Computed values

Crystal	Space group	System	Theory	Remark	Result
CdI2-type HfS2	-	germanium on the hafnium site	HSE	-	lowest stable charge state q -2 e
gas-phase reaction HfCpCl3 + cyclo[NHSiH2NHSiH2] → Hf(cyclo[NSiH2NHSiH2])Cl3 + CpH	-	second reactant: a molecular model of a silazane ring of two Si; surface modeled: silicon nitride	PBE0-D3(BJ)//ωB97X-D3(BJ)	not checked against measurements; a structure keeps a stray imaginary mode	activation enthalpy at 298 K relative to the separated reactants on the singlet surface 95.5 kJ/mol
the reaction ZnF* + H* → Zn* + HF* on Ir(111)	-	-	rev-vdW-DF2	this method puts whole depositions too far uphill	ΔE_rxn (species adsorbed separately) 0.82 eV
one Al adatom on free-standing monolayer 1H-MoS2 with a 21.8° pentagon-heptagon tilt boundary containing S-S bonds	-	-	rev-vdW-DF2 on r2SCAN+rVV10 geometries	the same calculation in r2SCAN+rVV10 missed its lab check	E_ads at the most favorable site, referenced to the isolated atom, positive for binding 3.80 eV; energy change from an adatom on the pristine sheet to the most stable site -2.30 eV
pseudomorphic W overlayer on Ru(0001) at 1 ML coverage	-	-	RPBE	the added element's arrangement is assumed	work function 5.1 eV
BH3 + F → BH2 + HF reaction with all species adsorbed on Mo(110)	-	-	optB88-vdW//rev-vdW-DF2	the same calculation in rev-vdW-DF2 missed its lab check	transition-state energy relative to the separately adsorbed reactants 1.84 eV
a-TiO2 slab with 4.1 surface OH per nm²	-	HfCl4 adsorbed on a full inhibitor layer of pyridine (bound by pyridine + H* → C5H6N*; 1.4 per nm²), 1.46 nm² surface unit cell	transition-state theory on HSE06-D3(BJ)//r2SCAN+rVV10	not checked against measurements; one patch of a glass that a learned potential made; the reference layer relaxed to a lower form; with estimated vibrations	Arrhenius activation energy E_a,des for desorption of the intact molecule, T = 250 °C 1.73 eV; lg(k_des/s⁻¹), molecular desorption, T = 150 °C -2.8; lg(k_des/s⁻¹), molecular desorption, T = 250 °C 1.1; lg(k_des/s⁻¹), molecular desorption, T = 350 °C 3.8
gas-phase reaction RhCl(CO)2 → RhCl(CO) + CO	-	-	optB88-vdW//PBE0-D3(BJ)	not checked against measurements; spin-orbit coupling is treated only roughly	molar enthalpy of reaction at 298 K 246.7 kJ/mol
alpha-AlF3	R-3c	interstitial Cl	HSE	-	minimum Cl–F interatomic distance in charge state +1 1.85 Å; minimum Cl–F interatomic distance in charge state 0 2.26 Å
bare (0001) surface of α-Al2O3	-	Ge atom (in Cl3Ge; bonded to 3 Cl, and to O of the surface) of reacted GeCl4 (split into Cl3Ge (on Al and O) and Cl (on Al)), adsorbed at a surface density of 0.73 × 10¹⁴ per cm²	PBEsol ΔSCF on r2SCAN+rVV10 geometries	not checked against measurements; a 3p hole stands in for the 3d one; other products may be lower; less sure, as electrons probably drifted into a level that the hole pulls down	Ge 3d5/2 XPS peak shift in binding energy, referenced to Ge with 4 bonded Cl neighbours in GeCl4 vapour -1.32 eV
gaseous GeMe3(NC4H8)	-	name: trimethyl(pyrrolidino)germane	ωB97M-V//ωB97X-D3(BJ)	-	E(cation//cation) − E(cation//neutral) -0.79 eV
IrCl(CO)3 + AlI2 → Ir(CO)3 + AlClI2 reaction with all species adsorbed on Al/Ir-terminated IrAl(110)	-	-	r2SCAN+rVV10//rev-vdW-DF2	the same calculation in rev-vdW-DF2 missed its lab check; only an estimate, as no saddle converged; the top lies below the separated reactants or products	transition-state energy relative to the separately adsorbed reactants -0.07 eV